DFT results

* orthorhombic ordered LaW0.5Mo0.5N3 [Pmm2], +2.4% [010] uniaxial strain, lateral dimensions fixed: RPBE (remark: doubtful) density of states within about 0.2 eV of the Fermi level 0.086 states/eV per atom
* trigonal AlN2W [P3m1]: DFT (r2SCAN) density of states within about 0.2 eV of the Fermi level 0.668 states/eV per atom, mean Fermi velocity 2.374 10⁵ m/s